Simulation summary

MACE-MPA-0 (machine-learned potential) predicts that Nb5Hf3N8 (Fmm2) ((001) biaxial strain, ε = +1.5%) has a strain energy per atom of 8.978 meV per atom and a mean in-plane stress σ∥ (positive = tensile) of 8.483 GPa.